At the PET-OMat-S (machine-learned potential) level, Al₃FeY₂ in R-3m, #166 shows a volume per atom of 19.1 Å³ per atom.